Q: What does HSE06//r²SCAN+rVV10 give for hydroxylated α-Al2O3(1-102), with 4.1 terminal OH and 4.1 bridging OH per nm², after adsorbing 1.6 HF per nm² (1.22 nm² slab cell) (remark: the starting surface has a lower form)?
A: The valence band edge of the top half of the slab, referenced to the vacuum level is -7.42 eV and the LUMO energy of the top half of the slab with respect to the vacuum level is -1.11 eV.

Task: estimate the HSE06//r²SCAN+rVV10 result for initially bare monoclinic WO3(001), after replacing 0.9 O per nm² by 2 Br each (1.08 nm² cell).
Answer: valence band edge of the top half of the slab, referenced to the vacuum level -7.83 eV and LUMO energy of the top half of the slab with respect to the vacuum level -6.55 eV